With PET-OMat-S (machine-learned potential), we obtain for Rh4Co5Ni in P-6m2 a shear modulus (Hill average) of 100.7 GPa, a Young's modulus (Hill average) of 258.6 GPa, an elastic constant C11 of 355.2 GPa, an elastic constant C12 of 133.8 GPa, an elastic constant C13 of 114.0 GPa and an elastic constant C33 of 362.8 GPa.

With MACE-MPA-0 (machine-learned potential), we obtain for La2FeRhGe4 in Amm2 a shear modulus (Hill average) of 42.77 GPa, a Young's modulus (Hill average) of 109.1 GPa, a Poisson's ratio (Hill average) of 0.276, a longitudinal speed of sound in a polycrystal of 4.328 km/s, a transverse speed of sound in a polycrystal of 2.408 km/s and an elastic Debye temperature of 291.9 K.

Calculations on Hf3NbFe4 in P4/mmm with SevenNet-l3i5 (machine-learned potential) yield a shear modulus (Hill average) of 32.81 GPa, a Young's modulus (Hill average) of 92.95 GPa, an elastic constant C11 of 259.4 GPa, an elastic constant C12 of 145.8 GPa, an elastic constant C13 of 153.1 GPa and an elastic constant C33 of 251.9 GPa.

With PET-OMat-S (machine-learned potential), we obtain for NbIrCoAl in P42/mmc a shear modulus (Hill average) of 63.42 GPa, a Young's modulus (Hill average) of 171.3 GPa, an elastic constant C11 of 313.1 GPa, an elastic constant C12 of 126.0 GPa, an elastic constant C13 of 156.1 GPa and an elastic constant C33 of 228.2 GPa.

With r²SCAN, we obtain for Rb3CrH6 in Fm-3m a shear modulus (Hill average) of 13.85 GPa, a Young's modulus (Hill average) of 34.56 GPa, an elastic constant C11 of 50.73 GPa, an elastic constant C12 of 8.82 GPa, an elastic constant C44 of 10.44 GPa and a largest spin moment on one atom of 2.339 μB.

Calculations on CaCoNiSi2 in Imma with SevenNet-0 (machine-learned potential) yield a shear modulus (Hill average) of 42.39 GPa, a Young's modulus (Hill average) of 112.5 GPa, a highest zone-centre vibration of the computed cell of 357.1 cm⁻¹, an energy relative to the I-4m2 order of -5.692 meV/atom, a Poisson's ratio (Hill average) of 0.327 and a longitudinal speed of sound in a polycrystal of 5.937 km/s.

With SevenNet-0 (machine-learned potential), we obtain for CoV2Si2 in P4/mbm a shear modulus (Hill average) of 63.64 GPa, a Young's modulus (Hill average) of 171.7 GPa, an elastic constant C11 of 317.8 GPa, an elastic constant C12 of 183.9 GPa, an elastic constant C13 of 173.1 GPa and an elastic constant C33 of 171.4 GPa.

Calculations on Lu2Zr2S7 in Fd-3m (constrained to the La2Zr2S7 lattice) with r²SCAN yield a shear modulus (Hill average) of 23.99 GPa, a Young's modulus (Hill average) of 63.61 GPa, an elastic constant C11 of 122.0 GPa, an elastic constant C12 of 30.32 GPa and an elastic constant C44 of 15.07 GPa.

Calculations on Zn2Si2AsP2Sb in P1 with PET-MAD-S 1.6 (machine-learned potential) yield a shear modulus (Hill average) of 44.74 GPa, a Young's modulus (Hill average) of 110.9 GPa, a Poisson's ratio (Hill average) of 0.239, a longitudinal speed of sound in a polycrystal of 5.504 km/s, a transverse speed of sound in a polycrystal of 3.223 km/s and an elastic Debye temperature of 382.8 K.

With SevenNet-l3i5 (machine-learned potential), we obtain for GdAlH6 in R-3m a shear modulus (Hill average) of 41.56 GPa, a Young's modulus (Hill average) of 103.7 GPa, an elastic constant C11 of 120.8 GPa, an elastic constant C12 of 37.16 GPa, an elastic constant C13 of 21.18 GPa and an elastic constant C33 of 230.2 GPa.

With r²SCAN, we obtain for EuLiTeF in P4/nmm a shear modulus (Hill average) of 26.70 GPa, a Young's modulus (Hill average) of 66.36 GPa, an elastic constant C11 of 86.98 GPa, an elastic constant C12 of 17.37 GPa, an elastic constant C13 of 30.06 GPa and an elastic constant C33 of 60.13 GPa.

With SevenNet-l3i5 (machine-learned potential), we obtain for Al3Ga2N5 in I-4m2 a shear modulus (Hill average) of 103.8 GPa, a Young's modulus (Hill average) of 262.9 GPa, an elastic constant C11 of 360.5 GPa, an elastic constant C12 of 51.17 GPa, an elastic constant C13 of 151.7 GPa and an elastic constant C33 of 261.8 GPa.